Calculated properties

With RPBE on r2SCAN geometries, we obtain for substitutional Y on the W site in amorphous W39Si23N38 (mean over sites) (remark: not checked against measurements; a learned potential made the glass; some hops don't start from their lowest state; some hops differ from the host atom's; only 2 sites gave a value; sites were chosen for an easy hop of the host's atom) a binding energy of the solute–V_W pair at neighbouring sites (positive = bound) of -0.19 eV and a ΔQ relative to W self-diffusion (ΔE_m − E_b, vacancy mechanism, E_b > 0 for attraction) of -0.58 eV.